Calculated properties

crystal  system  theory  remark  result
P21/c Hf₀.₅Zr₀.₅O₂ with 3.12% of the cations replaced by Ca, charge-balanced by O vacancies at 1.56% site concentration  in-plane cell vectors of the polar phase's (111) plane scaled by +3% biaxial strain, own orientation of lowest energy, one special quasi-random Zr₁₆Hf₁₅CaO₆₃ cell  r2SCAN+rVV10  -  effective coordination number of O 3.4; mean bond distance of O to its bonded neighbours 2.135 Å
P21/c Hf₀.₅Zr₀.₅O₂ with 18.8% of the cations replaced by Cr, charge-balanced by O vacancies at 4.69% site concentration  zero stress, one Hf₁₃Zr₁₃Cr₆O₆₁ special quasirandom structure (SQS)  r2SCAN+rVV10  the atoms moved further after the cell was relaxed, which leaves some stress  effective coordination number of O 3.3; mean bond distance of O to its bonded neighbours 2.099 Å
ZrO₂:(Mg,W) in the polar Pca2₁ phase, on 3.12% and 3.12% of cation sites respectively  zero stress, one Zr₃₀MgWO₆₄ special quasirandom structure (SQS)  r2SCAN+rVV10  -  effective coordination number of O 3.3; mean bond distance of O to its bonded neighbours 2.132 Å
tetragonal (P42/nmc) ZrO2 with Y on 6.25% of the cation sites, Sc on 6.25% of the cation sites and compensating vacancies on 3.12% of the O sites  stress-free, one quasi-random Zr28Y2Sc2O62 cell  r2SCAN+rVV10  -  effective coordination number of O 3.5; mean bond distance of O to its bonded neighbours 2.168 Å
tetragonal (P42/nmc) Hf0.5Zr0.5O2 with Ba on 3.12% of the cation sites and compensating vacancies on 1.56% of the O sites  stress-free, one quasi-random Zr16Hf15BaO63 cell  r2SCAN+rVV10  the tetragonal cell is distorted, and is tetragonal only on average  effective coordination number of O 3.4; mean bond distance of O to its bonded neighbours 2.149 Å
antipolar orthorhombic (Pbca) Hf0.5Zr0.5O2 with Y on 6.25% of the cation sites and compensating vacancies on 1.56% of the O sites  clamped to the polar phase's (001) plane at -3% biaxial strain, in its own lowest orientation, one quasi-random Hf15Zr15Y2O63 cell  r2SCAN+rVV10  -  effective coordination number of O 3.4; mean bond distance of O to its bonded neighbours 2.135 Å
scandium and tantalum co-doped ZrO₂, monoclinic P21/c polymorph, 3.12% and 3.12% of cation sites respectively  zero stress, one Zr₃₀ScTaO₆₄ special quasirandom structure (SQS)  r2SCAN+rVV10  -  effective coordination number of O 3.4; mean bond distance of O to its bonded neighbours 2.138 Å
tetragonal ZrO₂ in P42/nmc with Al at 12.5% and Si at 6.25% of the cation sites and O vacancies at 3.12% of the O sites for charge neutrality  zero stress, one Zr₂₆Al₄Si₂O₆₂ special quasirandom structure (SQS)  r2SCAN+rVV10  -  effective coordination number of O 2.8; mean bond distance of O to its bonded neighbours 2.029 Å
antipolar orthorhombic (Pbca) Hf0.5Zr0.5O2 with Ge on 6.25% of the cation sites  clamped to the polar phase's (111) plane at -3% biaxial strain, in its own lowest orientation, one quasi-random Hf15Zr15Ge2O64 cell  r2SCAN+rVV10  -  effective coordination number of O 3.3; mean bond distance of O to its bonded neighbours 2.102 Å
P21/c-phase ZrO₂ with 12.5% of cation sites La, 6.25% of cation sites Si and 3.12% of O sites vacant to compensate charge  zero stress, one Zr₂₆La₄Si₂O₆₂ special quasirandom structure (SQS)  r2SCAN+rVV10  -  effective coordination number of O 2.9; mean bond distance of O to its bonded neighbours 2.084 Å
monoclinic (P21/c) ZrO2 with Si on 6.25% of the cation sites and Ti on 6.25% of the cation sites  stress-free, one quasi-random Zr28Si2Ti2O64 cell  r2SCAN+rVV10  the monoclinic phase is strongly distorted  effective coordination number of O 3.0; mean bond distance of O to its bonded neighbours 2.063 Å
P21/c Hf₀.₅Zr₀.₅O₂ with 12.5% of the cations replaced by Gd, charge-balanced by O vacancies at 3.12% site concentration  zero stress, one Hf₁₄Zr₁₄Gd₄O₆₂ special quasirandom structure (SQS)  r2SCAN+rVV10  -  effective coordination number of O 3.4; mean bond distance of O to its bonded neighbours 2.142 Å
wurtzite GaN with Zn on 4.17% of the cation sites and O on 4.17% of the anion sites  stress-free, one quasi-random Ga46Zn2N46O2 cell  r2SCAN+rVV10  -  effective coordination number of O 3.8; mean bond distance of O to its bonded neighbours 1.996 Å
tetragonal (P42/nmc) HfO2 with Y on 12.5% of the cation sites, Ti on 6.25% of the cation sites and compensating vacancies on 3.12% of the O sites  stress-free, one quasi-random Hf26Y4Ti2O62 cell  r2SCAN+rVV10  the tetragonal cell is distorted, and is tetragonal only on average  effective coordination number of O 3.4; mean bond distance of O to its bonded neighbours 2.136 Å
ZrO₂:(Lu,Nb) in the polar Pca2₁ phase, on 6.25% and 6.25% of cation sites respectively  zero stress, one Zr₂₈Lu₂Nb₂O₆₄ special quasirandom structure (SQS)  r2SCAN+rVV10  -  effective coordination number of O 3.4; mean bond distance of O to its bonded neighbours 2.139 Å
Hf₀.₅Zr₀.₅O₂ in the tetragonal P42/nmc structure with Sr replacing 3.12% of the cations, charge-balanced by vacancies on 1.56% of the O sites  in-plane cell vectors of the polar phase's (111) plane scaled by 0% biaxial strain, own orientation of lowest energy, one special quasi-random Zr₁₆Hf₁₅SrO₆₃ cell  r2SCAN+rVV10  -  effective coordination number of O 3.3; mean bond distance of O to its bonded neighbours 2.145 Å
Hf₀.₅Zr₀.₅O₂:(La,F) in the polar Pca2₁ phase, 3.12% cation-site La and 1.56% anion-site F  zero stress, one Zr₁₆Hf₁₅LaO₆₃F special quasirandom structure (SQS)  r2SCAN+rVV10  -  effective coordination number of O 3.4; mean bond distance of O to its bonded neighbours 2.142 Å; effective coordination number of F 2.9; mean bond distance of F to its bonded neighbours 2.192 Å
Ce-substituted Hf₀.₅Zr₀.₅O₂ with the tetragonal P42/nmc structure and an Ce cation fraction of 18.8%  zero stress, one Hf₁₃Zr₁₃Ce₆O₆₄ special quasirandom structure (SQS)  r2SCAN+rVV10  the tetragonal cell is distorted, and is tetragonal only on average  effective coordination number of O 3.4; mean bond distance of O to its bonded neighbours 2.170 Å
polar orthorhombic (Pca21) Hf0.5Zr0.5O2 with Sc on 6.25% of the cation sites and compensating vacancies on 1.56% of the O sites  (001) film at 0% biaxial strain, one quasi-random Hf15Zr15Sc2O63 cell  r2SCAN+rVV10  -  effective coordination number of O 3.4; mean bond distance of O to its bonded neighbours 2.134 Å
Hf₀.₅Zr₀.₅O₂ (polar orthorhombic Pca2₁) doped with Al on 12.5% of the cation sublattice and charge-balanced by vacancies on 3.12% of O sites  zero stress, one Hf₁₄Zr₁₄Al₄O₆₂ special quasirandom structure (SQS)  r2SCAN+rVV10  the polar phase is strongly distorted; a more distorted form of the stress-free polar phase is lower  effective coordination number of O 3.1; mean bond distance of O to its bonded neighbours 2.086 Å
Ge-substituted Hf₀.₂₅Zr₀.₇₅O₂ with the tetragonal P42/nmc structure and an Ge cation fraction of 6.25%  zero stress, one Zr₂₃Hf₇Ge₂O₆₄ special quasirandom structure (SQS)  r2SCAN+rVV10  -  effective coordination number of O 3.0; mean bond distance of O to its bonded neighbours 2.100 Å
Hf₀.₅Zr₀.₅O₂ + 6.25 at.% Al (cation basis), orthorhombic Pbca, antipolar, with 1.56% of O sites empty to balance the dopant charge  in-plane cell vectors of the polar phase's (001) plane scaled by -3% biaxial strain, own orientation of lowest energy, one special quasi-random Hf₁₅Zr₁₅Al₂O₆₃ cell  r2SCAN+rVV10  -  effective coordination number of O 3.3; mean bond distance of O to its bonded neighbours 2.111 Å
tetragonal (P42/nmc) Hf0.5Zr0.5O2 with Sr on 6.25% of the cation sites and compensating vacancies on 3.12% of the O sites  clamped to the polar phase's (001) plane at 0% biaxial strain, in its own lowest orientation, one quasi-random Hf15Zr15Sr2O62 cell  r2SCAN+rVV10  the tetragonal cell is distorted, and is tetragonal only on average  effective coordination number of O 3.3; mean bond distance of O to its bonded neighbours 2.145 Å
antipolar Pbca phase of HfO₂ with Al and Nb substituted on 12.5% and 12.5% of the cation sites, respectively  zero stress, one Hf₂₄Al₄Nb₄O₆₄ special quasirandom structure (SQS)  r2SCAN+rVV10  -  effective coordination number of O 3.3; mean bond distance of O to its bonded neighbours 2.090 Å
(La, Ce)-codoped HfO₂ in the antipolar Pbca structure (6.25% and 3.12% cation substitution, respectively, with compensating vacancies at 1.56% of O sites)  zero stress, one Hf₂₉La₂CeO₆₃ special quasirandom structure (SQS)  r2SCAN+rVV10  -  effective coordination number of O 3.3; mean bond distance of O to its bonded neighbours 2.141 Å
monoclinic (P21/c) Hf0.5Zr0.5O2 with Sb on 12.5% of the cation sites and compensating vacancies on 3.12% of the O sites  stress-free, one quasi-random Hf14Zr14Sb4O62 cell  r2SCAN+rVV10  -  effective coordination number of O 3.3; mean bond distance of O to its bonded neighbours 2.127 Å
(La,Nb)-codoped HfO₂ in the non-polar Pbcn phase, with La on 3.12% and Nb on 3.12% of cation sites  zero stress, one Hf₃₀LaNbO₆₄ special quasirandom structure (SQS)  r2SCAN+rVV10  -  effective coordination number of O 2.9; mean bond distance of O to its bonded neighbours 2.080 Å
tetragonal (P42/nmc) Hf0.5Zr0.5O2 with Ti on 9.38% of the cation sites  stress-free, one quasi-random Zr15Hf14Ti3O64 cell  r2SCAN+rVV10  -  effective coordination number of O 3.1; mean bond distance of O to its bonded neighbours 2.106 Å
P21/c-phase ZrO₂ with 6.25% of cation sites La, 3.12% of cation sites Ge and 1.56% of O sites vacant to compensate charge  zero stress, one Zr₂₉La₂GeO₆₃ special quasirandom structure (SQS)  r2SCAN+rVV10  -  effective coordination number of O 3.2; mean bond distance of O to its bonded neighbours 2.131 Å
monoclinic (P21/c) Hf0.5Zr0.5O2 with Y on 3.12% of the cation sites and H on 1.56% of the anion sites  stress-free, one quasi-random Zr16Hf15YO63H cell  r2SCAN+rVV10  -  effective coordination number of O 3.4; mean bond distance of O to its bonded neighbours 2.137 Å; effective coordination number of H 2.8; mean bond distance of H to its bonded neighbours 2.127 Å
ZrO₂:(Y,Ta) in the polar Pca2₁ phase, on 6.25% and 6.25% of cation sites respectively  in-plane cell vectors of the polar phase's (001) plane scaled by +2% biaxial strain, own orientation of lowest energy, one special quasi-random Zr₂₈Y₂Ta₂O₆₄ cell  r2SCAN+rVV10  -  effective coordination number of O 3.3; mean bond distance of O to its bonded neighbours 2.148 Å
Ce-substituted Hf₀.₅Zr₀.₅O₂ with the tetragonal P42/nmc structure and an Ce cation fraction of 6.25%  in-plane cell vectors of the polar phase's (111) plane scaled by +2% biaxial strain, own orientation of lowest energy, one special quasi-random Hf₁₅Zr₁₅Ce₂O₆₄ cell  r2SCAN+rVV10  the tetragonal cell is distorted, and is tetragonal only on average  effective coordination number of O 3.2; mean bond distance of O to its bonded neighbours 2.143 Å